DFT results

Within DFT-PBEsol, substitutional O on the N site (next to 2 Hf and 4 Ti) in hafnium titanium nitride (HfTi3N4) in C2/m (with 6.25% oxygen) is found to have a density of states within about 0.4 eV of the Fermi level of 0.398 states/eV per atom.

A neutral Si vacancy in B27 TiSi (32-atom simulation cell) was studied in DFT-r2SCAN, where its density of states within about 0.4 eV of the Fermi level equals 0.522 states/eV per atom.

Substitutional Ba on the Ac site in actinium nitride (AcN) in P6_3mc (1 out of 18) was studied in DFT-r2SCAN, where its density of states within about 0.4 eV of the Fermi level equals 0.226 states/eV per atom.

Within optB88-vdW, substitutional Sb on the Te site (site 1 of 4) in tungsten molybdenum telluride (WMoTe4) in P2_1/m (with 12.5% antimony) is found to have a density of states within about 0.4 eV of the Fermi level of 0.337 states/eV per atom.

SnSiGe2 in P-4m2 was studied in PW91, where its density of states within about 0.4 eV of the Fermi level equals 0.058 states/eV per atom and its energy of mixing from SiGe and SnGe in the F-43m structure equals 45.85 meV/atom.

Within SCAN, substitutional P on the C site (site 2 of 2) in tantalum niobium carbide (TaNbC) in Cm (with 11.1% phosphorus) is found to have a density of states within about 0.4 eV of the Fermi level of 0.376 states/eV per atom.

Laves phase CsBi2 was studied in DFT-PBEsol (remark: doubtful), where its density of states within about 0.4 eV of the Fermi level equals 0.342 states/eV per atom.

Within DFT-r2SCAN, W substituting for Nb (site 3 of 3) in NbMo in Cmm2 (8.33% W) is found to have a density of states within about 0.4 eV of the Fermi level of 0.662 states/eV per atom.